formula	symmetry	system	experiment	method	remark	result
In2Ga2S3Te	P3m1	neutral In vacancy (site 1 of 2), 32-site supercell, all Δμ = 0 relative to the elemental phases	-	r²SCAN+D3(BJ)	-	energy of formation 3.70 eV
TiIr2In	P4/mmm	(110) surface, 6.3 Å film	-	r²SCAN+rVV10	-	γ_surf 2.28 J/m²
V4In2CN (10-10) surface	P-3m1	12.9-Å-thick slab	-	PBEsol	-	average nearest-neighbor distance 2.178 Å; height difference between the highest and lowest nuclei in the film 12.76 Å; closest atom–atom distance 1.881 Å
NbTi5C6	P-3m1	-	-	HSE06	-	N(E) within ~0.4 eV of EF 0.153 states/eV per atom
Cd5Hg7S12	Pm	-	-	MACE-MPA-0+D3(BJ) (machine-learned potential)	-	E_form -0.40 eV atom⁻¹
eulytine (bismuth orthosilicate)	-	Re-for-Bi substitution, 1 out of 8	-	SevenNet-0 (machine-learned potential)	-	substitutional energy 2.54 eV
Ca2Pt3CuAl4	P-4m2	neutral Ca vacancy, 30 atoms/cell	-	HSE06	-	N(E) within ~0.4 eV of EF 0.375 states/eV per atom
RuAgSn4	Fmmm	neutral Ru interstitial, 24-atom cell	-	HSE06	-	N(E) within ~0.4 eV of EF 0.270 states/eV per atom
orthorhombic barium vanadium trisulfide (1 1 0) surface	-	5.7-Å-thick slab	-	HSE06	doubtful: it includes the strain energy of another functional's geometry	γ_surf 0.26 J/m²
CoNiAl3 (0 1 0) surface	Imm2	3.6-Å-thick slab	-	PBEsol	-	average nearest-neighbor distance 2.366 Å; height difference between the highest and lowest nuclei in the film 2.196 Å; closest atom–atom distance 2.344 Å
CaMgSn	P4/nmm	Ge-for-Sn substitution, 1 out of 8	-	PET-OMat-S (machine-learned potential)	-	substitutional energy 0.08 eV
SnGeTe2	C2	neutral antisite Ge on the Sn sublattice (site 3 of 3), 36-site supercell, all Δμ = 0 relative to the elemental phases	-	HSE06	doubtful: it includes the strain energy of another functional's geometry	energy of formation 0.52 eV
Sr2AsI	R-3m	(11-20) surface, 18.2 Å film	-	EV93	-	conduction band minimum below the vacuum level 2.00 eV
rhombohedral LaCuO3	-	Zn-for-Cu substitution, 1 out of 8	-	r2SCAN	doubtful	substitutional energy -1.12 eV
Ca2Rh3Zn	R-3m	neutral Ca vacancy, 24-atom cell, from the pure elements	-	BEEF-vdW	doubtful: it includes the strain energy of another functional's geometry	energy of formation 2.34 eV
wurtzite-stannite Cu2ZnGeS4	Pmn21	C substituting for Ge, 1 in 4	undoped Cu2ZnGeS4 (wurtz-stannite, Pmn21): band gap = 2.25 eV (direct)	HSE06	-	calculated largest energy gap near the Fermi level 1.959 eV; calculated HOMO-LUMO gap 1.959 eV